Calculations on a Zn atom (bonded to 5 O; 3.56 Å from the defect) at interstitial H (charge -1; as a hydroxyl; nearest metals Zn at 2.5 Å, Zn at 2.5 Å, Ga at 2.7 Å, In at 2.9 Å and Ga at 3.0 Å) in amorphous InGaZnO4 with HSE06 on r²SCAN geometries (remark: such values missed their lab check; a learned potential made the glass; it may ionize in a larger cell; metals trap two of the electrons, and in HSE06 such forms are almost never as stable as charge +1) yield a ⁶⁷Zn C_Q of -13.4 MHz.